First-principles data

tetragonal MnCo4Ga5 in P4/mmm / GGA-PBEsol / V/N 12 Å³ per atom
MgCdZn4Se6 in P3m1, -2.25% uniaxial strain along [1-100], other dimensions held / GLLB-SC / electron band mass 0.13 m0
monoclinic NiAl2S4 in C2/m / GGA-PBEsol (remark: not the ground state; doubtful) / Al-site bond length averaged over the 6 nearest neighbours 2.407 Å
orthorhombic ordered CaCuAs0.5Sb0.5 in Ama2 / PET-OMAD-S (machine-learned potential) / polycrystalline transverse sound velocity 2.713 km/s / ΘD (elastic) 324.6 K
orthorhombic germanium antimonide (GeSb) in Pmna / AM05 / electronic density of states near the Fermi level (within about 0.4 eV) 0.440 states/eV per atom
orthorhombic B5PBi2Sb2 in Imm2 / GGA-PBEsol / electronic density of states near the Fermi level (within about 0.2 eV) 0.035 states/eV per atom
MnSi2 in Fm-3m / OFR2 / electronic density of states near the Fermi level (within about 0.2 eV) 0.506 states/eV per atom / mean Fermi speed 5.584 10⁵ m/s / spin polarization ratio near the Fermi energy -25.27 % / maximum atom-resolved spin moment 1.828 μB
rhombohedral Co5PdFe2 in R3m / SevenNet-l3i5 (machine-learned potential) / C44 47.46 GPa / Poisson's ratio (Voigt–Reuss–Hill average) 0.313 / polycrystalline longitudinal sound velocity 5.105 km/s / polycrystalline transverse sound velocity 2.663 km/s / ΘD (elastic) 389.7 K